DFT results

- ordered Rb0.2K0.8H in C2/m, #12: DFT (r2SCAN) first-neighbor distance r(K–H) 2.79 Å, first-neighbor distance r(Rb–H) 2.92 Å
- Mg3PN in P21/m, #11: DFT (r2SCAN) DOS effective mass md* of the conduction band 0.27 m_0, NC (300 K) 3.6e+18 cm⁻³, splitting between the lowest and second-lowest conduction bands 0.59 eV, hole mass 1.1 m_0, valence-band density-of-states effective mass 2.3 m_0, effective valence band density of states (300 K) 8.7e+19 cm⁻³